Computed values

According to revPBE, ZnGeN2 [Ima2] has a formation enthalpy of 0.36 eV/atom.
At the DFT-PBEsol level, BaFe₂P₂I₂ [Immm] (ferromagnetic (100) sheets with alternating magnetization) shows a density ρ of 4.914 g/cc and a nearest-neighbor distance averaged over all atoms of 2.391 Å.
According to DFT-PBE, Ba₃AsBi [P6₃/mmc] has a lowest ω_opt(Γ) (< 0 if imaginary) of -31.22 cm⁻¹.
At the SCAN level, zirconium silicate (ZrSiO₄) [F4̄3m] shows a calculated E_gap of 5.38 eV. In the lab, ZrSiO4 (phase not stated) shows a band gap of 6.5 eV.